DFT results

At the LAK on r2SCAN geometries level, an O atom (bonded to 2 In and 2 Zn; 3.44 Å from the defect) at interstitial H (charge +1; as a hydroxyl; nearest metals Zn at 2.4 Å, In at 2.7 Å, In at 2.9 Å, Zn at 2.9 Å and In at 2.9 Å) in amorphous InGaZnO4 (remark: such values missed their lab check; a learned potential made the glass; includes a lasting rearrangement of the glass) shows a quadrupole coupling C_Q of ¹⁷O of -2.52 MHz.